Computed values

Crystal & Symmetry & System & Functional & Mean radial shift ⟨Δr⟩ of the defect's first neighbours (negative if inward) [Å] & Largest host-atom relaxation distance [Å] \\
\hline
CsRbGeF6 & #216 & neutral antisite cesium on the rubidium sublattice, 36-atom cell & PBE & 0.045 & 0.049 \\
CrTaO4 & #65 & neutral antisite tantalum on the chromium sublattice, under -3% of biaxial strain in the (001) plane ({001} on the underlying tetragonal axes), 24-atom cell & PBE & 0.013 & 0.102 \\